Calculated properties

Sc/Ga2AsSb (001) Schottky junction by r2SCAN meta-GGA -> γ_int -3.53 J m-2
Ta2AlC on CdZnTe2(001) by r2SCAN meta-GGA -> γ_int 0.81 J m-2
ZrPt3/GaAs (110) Schottky junction by r2SCAN meta-GGA -> γ_int 0.80 J m-2
Ru2Si on c-BN(110) by r2SCAN meta-GGA -> γ_int 3.83 J m-2
TiAl on Ge(001) by r2SCAN meta-GGA -> γ_int 0.42 J m-2
PdBi2/Si (111) Schottky junction by r2SCAN meta-GGA -> γ_int 0.44 J m-2
Ta/CdS (0001) Schottky junction by r2SCAN meta-GGA -> γ_int -0.32 J m-2
Au3Cu/3C-SiC (110) Schottky junction by r2SCAN meta-GGA -> γ_int 1.92 J m-2
VIr3/6H-SiC (0001) Schottky junction by r2SCAN meta-GGA -> γ_int 1.06 J m-2
IrSn2/Ge (110) Schottky junction by r2SCAN meta-GGA -> γ_int 0.82 J m-2
ScIn3/β-Ga2O3 (001) Schottky junction by r2SCAN meta-GGA -> γ_int -2.34 J m-2
PtSn4/ZnO (10-10) Schottky junction by r2SCAN meta-GGA -> γ_int 0.86 J m-2